Computed values

With r2SCAN+U, we obtain for O₄TcV (I4₁md) a density of 5.62 g/cm³, an energy above competing phases of -9 meV/atom and a states at Fermi level of 0.05 per eV per atom.
Calculations on La₂O₂Sb (I4/mmm) with r2SCAN yield a density of 6.22 g/cm³, a cohesive energy of 6.17 eV/atom and a states at Fermi level of 0.168 per eV per atom.
With r2SCAN+rVV10, we obtain for Mg2SiSe4 (I-4) a density of 3.70 g/cm³, an energy above competing phases of 73 meV/atom and a cohesive energy of 3.76 eV/atom.
With r2SCAN, we obtain for Au₂Gd (Pnma) a density of 13.96 g/cm³, an energy above competing phases of 78 meV/atom, a cohesive energy of 4.40 eV/atom and a states at Fermi level of 0.55 per eV per atom.
With r2SCAN, we obtain for perovskite strontium hafnium sulfide a density of 5.17 g/cm³, an energy above competing phases of 7 meV/atom and a cohesive energy of 5.49 eV/atom.
Calculations on Ca₃Na₂O₉Ta₂ (R32) with r2SCAN yield a density of 4.98 g/cm³, an energy above competing phases of 96 meV/atom and a cohesive energy of 6.09 eV/atom.
Calculations on CdCuI₃ (P3̄m1) with r2SCAN+rVV10 yield a density of 5.69 g/cm³, an energy above competing phases of 44 meV/atom and a cohesive energy of 2.42 eV/atom.
With r2SCAN, we obtain for tristrontium dinitride (Sr₃N₂) (Immm) a density of 3.96 g/cm³, a cohesive energy of 3.58 eV/atom and a states at Fermi level of 0.15 per eV per atom.
Calculations on As₂Mn₂Te₃Zn₄ (I4̄m2) with r2SCAN yield a density of 5.53 g/cm³, an energy above competing phases of 14 meV/atom and a cohesive energy of 2.72 eV/atom.
With r2SCAN+rVV10, we obtain for HfMg₂Se₄ (Fd3̄m) a density of 5.25 g/cm³, an energy above competing phases of 154 meV/atom and a cohesive energy of 4.37 eV/atom.
Calculations on Ti9O (C2/m) with PBE yield a density of 4.64 g/cm³, an energy above competing phases of 34 meV/atom, a cohesive energy of 5.61 eV/atom and a states at Fermi level of 0.93 per eV per atom.
With r2SCAN, we obtain for NaBiAl2O6 (R3) a density of 5.98 g/cm³, an energy above competing phases of 116 meV/atom and a cohesive energy of 4.94 eV/atom.
Calculations on P₂Sr₂Zn (Cmc2₁) with PBE yield a density of 3.93 g/cm³ and a cohesive energy of 3.22 eV/atom.
Calculations on manganic fluoride (MnF₃) (C2/m) with r2SCAN+U yield a density of 3.67 g/cm³ and an energy above competing phases of 83 meV/atom. When MnF3 (triclinic, distorted rhombohedral, P-1) is measured, the density is 3.66 g/cm³ (powder, X-ray diffraction).
Calculations on InK₂Pt₂ (Immm) with r2SCAN yield a density of 7.32 g/cm³, an energy above competing phases of -14 meV/atom, a cohesive energy of 3.44 eV/atom and a states at Fermi level of 0.28 per eV per atom.
Calculations on Al₂NiO₇Sr₂ (P4̄2₁m) with r2SCAN yield a density of 3.93 g/cm³ and a cohesive energy of 5.52 eV/atom.